First-principles data

r²SCAN gives La12Ni6Ag (Im-3) a reflectivity for light of wavelength 450 nm of 52 %, a reflectivity for light of wavelength 550 nm of 58 %, a reflectivity for light of wavelength 633 nm of 62 % and a reflectivity for light of wavelength 650 nm of 63 %.

r²SCAN predicts that La8AgZn2 (C2/m) has a reflectivity for light of wavelength 450 nm of 65 %, a reflectivity for light of wavelength 550 nm of 70 %, a reflectivity for light of wavelength 633 nm of 68 % and a reflectivity for light of wavelength 650 nm of 68 %.

r²SCAN predicts that CuAu4Al2 (R-3m) has a reflectivity for light of wavelength 450 nm of 61 %, a reflectivity for light of wavelength 550 nm of 66 %, a reflectivity for light of wavelength 633 nm of 81 % and a reflectivity for light of wavelength 650 nm of 82 %.

r²SCAN gives Hf2PtCu3 (P4mm) a reflectivity for light of wavelength 450 nm of 45 %, a reflectivity for light of wavelength 550 nm of 46 %, a reflectivity for light of wavelength 633 nm of 46 % and a reflectivity for light of wavelength 650 nm of 46 %.